With r2SCAN+D3(BJ), we obtain for Ba3Ir4Ge16 (Fmmm) a N(E) within ~0.4 eV of EF of 0.424 states/eV per atom.